Computed values

crystal	system	functional	remark	result
amorphous Ga-Zn mixed oxide with a molar Ga-to-Zn ratio of 5:1	Ga atom (bonded to 4 O; to 5 O without the defect; 3.70 Å from the defect) at interstitial H (charge -1; as a hydroxyl; nearest metals Ga at 2.3 Å, Ga at 2.6 Å, Ga at 2.7 Å, Zn at 3.0 Å and Ga at 3.2 Å)	r2SCAN meta-GGA	such values missed their lab check; a learned potential made the glass; metals trap two of the electrons; includes a lasting rearrangement of the glass	quadrupole coupling C_Q of ⁷¹Ga -19.7 MHz; field-gradient asymmetry η 0.79
amorphous Ga-Zn mixed oxide with a molar Ga-to-Zn ratio of 1:2	Ga atom (bonded to 4 O; 3.97 Å from the defect) at an O vacancy holding one H (charge -1; as H on metal; the missing O was bonded to 4 Zn; nearest metals Zn at 1.8 Å, Zn at 1.8 Å, Zn at 2.0 Å, Zn at 2.2 Å and Ga at 3.1 Å)	r2SCAN meta-GGA	such values missed their lab check; a learned potential made the glass; it may ionize in a larger cell; metals trap two of the electrons, and in HSE06 such forms are almost never as stable as charge +1	quadrupole coupling C_Q of ⁷¹Ga 13.3 MHz; field-gradient asymmetry η 0.12
a-InGaZnO (In:Ga:Zn = 1:4:1)	Ga atom (bonded to 4 O; 3.16 Å from the defect) at an O vacancy (charge +2; the missing O was bonded to 1 In, 1 Ga and 1 Zn; nearest metals Zn at 2.2 Å, In at 2.4 Å, Ga at 2.7 Å, Ga at 3.2 Å and Ga at 3.8 Å)	HSE06 on r2SCAN geometries	such values missed their lab check; a learned potential made the glass	quadrupole coupling C_Q of ⁷¹Ga 16.8 MHz
am-Ga2O3	Ga atom (bonded to 4 O; 3.89 Å from the defect) at interstitial H (charge -1; as H on metal; nearest metals Ga at 1.5 Å, Ga at 2.5 Å, Ga at 2.8 Å, Ga at 3.0 Å and Ga at 3.2 Å)	LAK on r2SCAN geometries	such values missed their lab check; a learned potential made the glass; usually not the lowest form at this charge; includes a lasting rearrangement of the glass	quadrupole coupling C_Q of ⁷¹Ga -25.5 MHz
a-InGaZnO (In:Ga:Zn = 2:3:1)	Ga atom (bonded to 5 O; 3.63 Å from the defect) at interstitial H (charge -1; as a hydroxyl; nearest metals Ga at 2.4 Å, Zn at 2.6 Å, In at 2.8 Å, Ga at 3.0 Å and Ga at 3.1 Å)	LAK on r2SCAN geometries	such values missed their lab check; a learned potential made the glass; metals trap two of the electrons, and in HSE06 such forms are almost never as stable as charge +1; includes a lasting rearrangement of the glass; the sign means little, as η is near 1	quadrupole coupling C_Q of ⁷¹Ga -25.2 MHz
amorphous In-Ga mixed oxide with a molar In-to-Ga ratio of 1:5	Ga atom (bonded to 4 O; to 5 O without the defect; 2.31 Å from the defect) at an O vacancy with two H 4.2 and 7.2 Å away (charge +2; as one H on metal and a hydroxyl; the missing O was bonded to 3 Ga; the metals nearest to the vacant site are Ga at 1.9 Å, Ga at 2.2 Å, Ga at 2.3 Å, Ga at 3.0 Å and Ga at 3.0 Å)	LAK on r2SCAN geometries	such values missed their lab check; a learned potential made the glass	quadrupole coupling C_Q of ⁷¹Ga 30.5 MHz
amorphous In-Ga mixed oxide with a molar In-to-Ga ratio of 1:2	Ga atom (bonded to 5 O; 3.41 Å from the defect) at an O vacancy holding one H (charge -1; as H on metal; the missing O was bonded to 3 Ga; nearest metals Ga at 1.6 Å, In at 2.2 Å, Ga at 2.3 Å, Ga at 2.9 Å and Ga at 3.4 Å)	LAK on r2SCAN geometries	such values missed their lab check; a learned potential made the glass; metals trap two of the electrons, and in HSE06 such forms are almost never as stable as charge +1	quadrupole coupling C_Q of ⁷¹Ga 17.8 MHz
a-InGaZnO (In:Ga:Zn = 2:1:2)	Ga atom (bonded to 5 O; 3.40 Å from the defect) at interstitial H (charge -1; as H on metal; nearest metals Zn at 1.7 Å, Ga at 2.0 Å, Zn at 2.0 Å, Ga at 3.1 Å and Zn at 3.2 Å)	LAK on r2SCAN geometries	such values missed their lab check; a learned potential made the glass; usually not the lowest form at this charge	quadrupole coupling C_Q of ⁷¹Ga -19.0 MHz
a-InGaZnO (In:Ga:Zn = 1:2:1)	Ga atom (neighbours O at 1.81, 1.83 and 1.86 Å; H at 1.61 Å; nearest metal Ga at 2.82 Å; 1.61 Å from the defect) at an O vacancy holding two H (charge 0; as two H on metals; the missing O was bonded to 2 Ga and 1 Zn; nearest metals Zn at 1.7 Å, Ga at 1.9 Å, Ga at 2.1 Å, Ga at 3.1 Å and Zn at 3.3 Å)	LAK on r2SCAN geometries	such values missed their lab check; a learned potential made the glass	quadrupole coupling C_Q of ⁷¹Ga -9.7 MHz; field-gradient asymmetry η 0.26
a-InGaZnO (In:Ga:Zn = 1:3:2)	Ga atom (bonded to 4 O; 3.24 Å from the defect) at an O vacancy (charge 0; the missing O was bonded to 2 Ga and 1 Zn; nearest metals Ga at 1.7 Å, Ga at 1.7 Å, Zn at 2.8 Å, Ga at 3.2 Å and Ga at 3.3 Å)	LAK on r2SCAN geometries	such values missed their lab check; a learned potential made the glass	quadrupole coupling C_Q of ⁷¹Ga 19.2 MHz
amorphous Ga-Zn mixed oxide with a molar Ga-to-Zn ratio of 2:1	Ga atom (bonded to 4 O; 2.96 Å from the defect) at interstitial H (charge -1; as H on metal; nearest metals Ga at 1.6 Å, Ga at 2.5 Å, Ga at 2.9 Å, Ga at 3.0 Å and Ga at 3.2 Å)	HSE06 on r2SCAN geometries	such values missed their lab check; a learned potential made the glass; usually not the lowest form at this charge	quadrupole coupling C_Q of ⁷¹Ga -19.5 MHz
amorphous In-Ga mixed oxide with a molar In-to-Ga ratio of 1:1	Ga atom (neighbours O at 1.80, 1.82, 1.85 and 1.93 Å; nearest metal In at 3.00 Å; 3.06 Å from the defect) at interstitial H (charge +1; as a hydroxyl; nearest metals In at 2.5 Å, Ga at 2.5 Å, Ga at 2.7 Å, Ga at 3.1 Å and Ga at 3.1 Å)	r2SCAN meta-GGA	such values missed their lab check; a learned potential made the glass; includes a lasting rearrangement of the glass	quadrupole coupling C_Q of ⁷¹Ga 20.3 MHz; field-gradient asymmetry η 0.17
low-density amorphous InGaZnO4 (5.24 g/cm³)	Ga atom (bonded to 4 O; 3.44 Å from the defect) at interstitial H (charge -1; as a hydroxyl; nearest metals Zn at 2.6 Å, In at 2.7 Å, Ga at 3.4 Å, Ga at 3.5 Å and Zn at 3.6 Å)	LAK on r2SCAN geometries	such values missed their lab check; a learned potential made the glass; metals trap two of the electrons, and in HSE06 such forms are almost never as stable as charge +1; includes a lasting rearrangement of the glass; the sign means little, as η is near 1	quadrupole coupling C_Q of ⁷¹Ga 17.8 MHz
amorphous In-Ga-Zn oxide (In:Ga:Zn = 3:2:1)	Ga atom (bonded to 4 O; 2.79 Å from the defect) at interstitial H (charge +1; as a hydroxyl; nearest metals Ga at 2.4 Å, Zn at 2.5 Å, Ga at 2.8 Å, Zn at 2.9 Å and Ga at 3.1 Å)	LAK on r2SCAN geometries	such values missed their lab check; a learned potential made the glass; the sign means little, as η is near 1	quadrupole coupling C_Q of ⁷¹Ga -8.4 MHz
a-InGaZnO (In:Ga:Zn = 2:1:1)	Ga atom (bonded to 4 O; 3.97 Å from the defect) at interstitial H (charge +1; as a hydroxyl; nearest metals Ga at 2.3 Å, In at 2.6 Å, In at 2.8 Å, Ga at 3.1 Å and In at 3.2 Å)	HSE06 on r2SCAN geometries	such values missed their lab check; a learned potential made the glass; includes a lasting rearrangement of the glass	quadrupole coupling C_Q of ⁷¹Ga 22.3 MHz
a-InGaZnO (In:Ga:Zn = 2:1:3)	Ga atom (bonded to 4 O at 1.85 to 1.89 Å), defect-free quenched configuration #3	r2SCAN meta-GGA	such values missed their lab check; a learned potential made the glass	quadrupole coupling C_Q of ⁷¹Ga -16.4 MHz; field-gradient asymmetry η 0.55
amorphous In-Ga-Zn oxide (In:Ga:Zn = 4:1:1)	Ga atom (bonded to 5 O at 1.86 to 2.09 Å), defect-free, quenched sample 7	HSE06 on r2SCAN geometries	such values missed their lab check; a learned potential made the glass; the sign means little, as η is near 1	quadrupole coupling C_Q of ⁷¹Ga -26.0 MHz
amorphous In-Ga oxide (In:Ga = 3:1)	Ga atom (bonded to 4 O at 1.81 to 1.91 Å), defect-free, quenched sample 6	HSE06 on r2SCAN geometries	such values missed their lab check; a learned potential made the glass	quadrupole coupling C_Q of ⁷¹Ga -25.8 MHz
amorphous In-Ga-Zn oxide (In:Ga:Zn = 1:3:6)	Ga atom (bonded to 4 O; 3.26 Å from the defect) at interstitial H (charge +1; as a hydroxyl; nearest metals Ga at 2.4 Å, Zn at 2.6 Å, Zn at 2.6 Å, Ga at 2.8 Å and Zn at 3.1 Å)	HSE06 on r2SCAN geometries	such values missed their lab check; a learned potential made the glass	quadrupole coupling C_Q of ⁷¹Ga 13.7 MHz
amorphous In-Ga-Zn oxide (In:Ga:Zn = 1:1:2)	Ga atom (neighbours O at 1.81, 1.84 and 1.85 Å; H at 1.69 Å; nearest metal Zn at 2.87 Å; 1.69 Å from the defect) at an O vacancy with one H 3.4 Å away (charge -1; as H on metal; the missing O was bonded to 1 Ga and 3 Zn; the metals nearest to the vacant site are Zn at 1.5 Å, Ga at 1.6 Å, Zn at 2.8 Å, Zn at 3.3 Å and Zn at 3.4 Å)	r2SCAN meta-GGA	such values missed their lab check; a learned potential made the glass; metals trap two of the electrons, and in HSE06 such forms are almost never as stable as charge +1; the sign means little, as η is near 1	quadrupole coupling C_Q of ⁷¹Ga -16.2 MHz; field-gradient asymmetry η 0.89
a-InGaZnO (In:Ga:Zn = 1:1:4)	Ga atom (bonded to 4 O; 3.04 Å from the defect) at an O vacancy (charge 0; the missing O was bonded to 2 In and 2 Zn; nearest metals In at 1.5 Å, Zn at 1.8 Å, Zn at 2.2 Å, Ga at 3.0 Å and In at 3.1 Å)	r2SCAN meta-GGA	such values missed their lab check; a learned potential made the glass	quadrupole coupling C_Q of ⁷¹Ga 15.5 MHz; field-gradient asymmetry η 0.08
amorphous In-Ga mixed oxide with a molar In-to-Ga ratio of 2:1	Ga atom (neighbours O at 1.83, 1.87, 1.88 and 1.88 Å; nearest metal In at 3.07 Å; 2.28 Å from the defect) at an O vacancy (charge +2; the missing O was bonded to 2 In and 2 Ga; nearest metals Ga at 2.3 Å, Ga at 2.3 Å, In at 2.4 Å, In at 2.4 Å and In at 3.6 Å)	LAK on r2SCAN geometries	such values missed their lab check; a learned potential made the glass; the sign means little, as η is near 1	quadrupole coupling C_Q of ⁷¹Ga 18.6 MHz; field-gradient asymmetry η 0.93
amorphous Ga-Zn mixed oxide with a molar Ga-to-Zn ratio of 1:1	Ga atom (bonded to 4 O; 3.84 Å from the defect) at an O vacancy holding one H (charge +1; as H on metal; the missing O was bonded to 1 Ga and 2 Zn; nearest metals Ga at 1.7 Å, Zn at 2.0 Å, Zn at 2.2 Å, Zn at 2.9 Å and Zn at 3.8 Å)	LAK on r2SCAN geometries	such values missed their lab check; a learned potential made the glass	quadrupole coupling C_Q of ⁷¹Ga -14.0 MHz